Simulation summary

Task: estimate the r2SCAN meta-GGA result for the (10-14) surface of LaWN3 in R3c.
Answer: surface formation energy 1.54 J m⁻²

Task: estimate the r2SCAN meta-GGA result for the (311) surface plane of sulvanite-type Cu3TaS4 (remark: may be polar).
Answer: surface formation energy 0.68 J m⁻²

Q: What does r2SCAN meta-GGA give for the (0001) surface plane of TiMnGe in P-62m, #189 (non-spin-polarized)?
A: The surface formation energy is 2.61 J m⁻².

Q: What does r²SCAN+rVV10 give for the (11-1) surface of Ag2Mg2CdTe4 in C2/m?
A: The surface formation energy is 0.44 J m⁻².

Task: estimate the r2SCAN meta-GGA result for the (201) surface plane of ordered ZnSnAs0.5P1.5 in C2, #5.
Answer: surface formation energy 0.84 J m⁻²

Task: estimate the r2SCAN meta-GGA result for the (101) surface plane of CdGa2SnP4 in P-42m, #111 (remark: may be polar).
Answer: surface formation energy 0.80 J m⁻²

Task: estimate the r2SCAN meta-GGA result for the (110) surface plane of Ba4SrGe2N6 in Cc, #9.
Answer: surface formation energy 0.69 J m⁻²

Q: What does r²SCAN+rVV10 give for the (210) surface plane of Cs2TlAsTe3 in P2_13, #198 (remark: perhaps lowered by a distortion)?
A: The surface formation energy is 0.28 J m⁻².